Si: the Si(001) surface with 1 P and 1 H added, structure 347be5; r²SCAN; E − E_initial -0.65 eV
HfO2: monoclinic HfO2 with 3 C and 1 Ti added, and 1 Hf and 1 O removed, in charge state +2, structure 3722e9; PBEsol; E − E_initial -0.32 eV